HSE06 hybrid DFT gives Ti on Hf's site in HfO2 (Pca21) (charge -2, spin 1, about C1 symmetry, nucleus: O with 2 Hf at 2.03 to 2.04 Å and 1 Ti at 2.15 Å, 2.15 Å from the atom with the most spin) (remark: the electron may be partly the host's own) an isotropic hyperfine interaction with the oxygen-17 nucleus of 3.63 MHz, an anisotropic ¹⁷O hyperfine coupling constant b (A∥ = a + 2b) of 0.29 MHz, an atomic spin population (Voronoi partitioning) of 0.033 electrons, an atomic s spin population ρ$_s$ (PAW sphere) of -0.001 electrons and an integrated p spin density inside the atomic PAW sphere of -0.003 electrons.

HSE06 hybrid DFT predicts that Cl on the O site next to Ge on the Zr site in monoclinic zirconia (charge 0, spin 1/2, on the O site with 3 Zr at a mean 2.09 Å, about C1 symmetry, nucleus: O with 1 Ge at 1.99 Å and 2 Zr at 2.09 Å, 1.99 Å from the atom with the most spin) (remark: this charge is never the stable one) has an isotropic hyperfine interaction with the oxygen-17 nucleus of -21.1 MHz, an anisotropic ¹⁷O hyperfine coupling constant b (A∥ = a + 2b) of -8.17 MHz, an electric quadrupole interaction constant eQV_zz/h of O-17 of -2.77 MHz, an asymmetry of the EFG tensor of 0.88, an atomic spin population (Voronoi partitioning) of 0.052 electrons and an atomic s spin population ρ$_s$ (PAW sphere) of 0.003 electrons.

r²SCAN on HSE06 geometries predicts that Cu on the Zn site next to Li on the Zn site in ZnO (zinc oxide) (charge -1, spin 1/2, about Cs symmetry, nucleus: O with 3 Zn at 1.95 to 1.96 Å and 1 Cu at 2.00 Å, 2.0 Å from the atom with the most spin) (remark: in a test radical the isotropic part was over 25% off the all-electron value) has an isotropic hyperfine interaction with the oxygen-17 nucleus of -4.16 MHz and an anisotropic ¹⁷O hyperfine coupling constant b (A∥ = a + 2b) of -4.98 MHz.

r²SCAN on HSE06 geometries gives Li on the Ga site next to Si on the Ga site in beta-gallium oxide (C2/m) (charge 0, spin 1/2, on the Ga site with 4 O at a mean 1.84 Å and the Ga site with 4 O at a mean 1.84 Å, about C1 symmetry, nucleus: O with 3 Ga at 1.85 to 1.99 Å, 2.53 Å from the atom with the most spin) (remark: in a test radical the isotropic part was over 25% off the all-electron value) an isotropic hyperfine interaction with the oxygen-17 nucleus of -33.8 MHz and an anisotropic ¹⁷O hyperfine coupling constant b (A∥ = a + 2b) of -24.5 MHz.

HSE06 hybrid DFT gives Si on Al's site next to interstitial H in θ-Al2O3 (C2/m) (charge +1, spin 1/2, on the Al site with 4 O at a mean 1.77 Å, about C1 symmetry, nucleus: O with 1 H at 1.41 Å and 3 Al at 1.80 to 1.94 Å, 1.41 Å from the atom with the most spin) (remark: this charge is never the stable one) an isotropic hyperfine interaction with the oxygen-17 nucleus of -149 MHz, an anisotropic ¹⁷O hyperfine coupling constant b (A∥ = a + 2b) of -32.6 MHz, an atomic spin population (Voronoi partitioning) of 0.200 electrons, an atomic s spin population ρ$_s$ (PAW sphere) of 0.017 electrons and an integrated p spin density inside the atomic PAW sphere of 0.157 electrons.

PBEsol on HSE06 geometries gives La on the Hf site next to a missing O atom in HfZrO$_4$ (HZO) (Pc) (polar orthorhombic phase, Hf and Zr in alternate (001) planes, charge +2, spin 1/2, on the O site with 2 Hf and 1 Zr at a mean 2.11 Å, about C1 symmetry, nucleus: O with 2 Hf at 2.14 to 2.20 Å, 1 Zr at 2.28 Å and 1 O at 2.33 Å, with the most spin) (remark: the defect's images may have set the spin's place) an isotropic hyperfine interaction with the oxygen-17 nucleus of -28.9 MHz, an anisotropic ¹⁷O hyperfine coupling constant b (A∥ = a + 2b) of -74.4 MHz, an electric quadrupole interaction constant eQV_zz/h of O-17 of -6.81 MHz and an atomic spin population (Voronoi partitioning) of 0.484 electrons.

r²SCAN on HSE06 geometries predicts that Mg on the Si site next to interstitial K in quartz (silica) (P3$_2$21) (charge 0, spin 1/2, about C1 symmetry, nucleus: O with 2 Si at 1.64 to 1.66 Å and 1 K at 2.77 Å, 5.01 Å from the atom with the most spin) (remark: HSE06, which gave the structure, may spread the hole too far; in a test radical the isotropic part was over 25% off the all-electron value) has an isotropic hyperfine interaction with the oxygen-17 nucleus of -8.80 MHz and an anisotropic ¹⁷O hyperfine coupling constant b (A∥ = a + 2b) of -2.15 MHz.

HSE06 hybrid DFT gives Ga on Mg's site next to Ga on Mg's site in MgO (Fm-3m) (charge -1, spin 1/2, about C2h symmetry, nucleus: O with 5 Mg at 2.01 to 2.11 Å, 2.44 Å from the atom with the most spin, mean of 2 alike) (remark: this charge is never the stable one) an isotropic hyperfine interaction with the oxygen-17 nucleus of -58.5 MHz, an anisotropic ¹⁷O hyperfine coupling constant b (A∥ = a + 2b) of -7.17 MHz, an electric quadrupole interaction constant eQV_zz/h of O-17 of 0.21 MHz, an asymmetry of the EFG tensor of 0.46, an atomic spin population (Voronoi partitioning) of 0.051 electrons and an atomic s spin population ρ$_s$ (PAW sphere) of 0.007 electrons.